compound  space group  case  method  Ta–As nearest-neighbour bond length for charge +2 [angstrom]  displacement of Ta from the lattice site in charge state +2 [angstrom]
ordered In0.75Al0.25As  P-43m  substitutional Ta impurity at the Al site (Ta_Al), chemically ordered alloy  DD-RSH-CAM  2.48  0.01